DFT results

1. Sc2In3AlN6 (P31m): GGA-PBEsol n_avg (long-wavelength limit, mean over directions) 2.581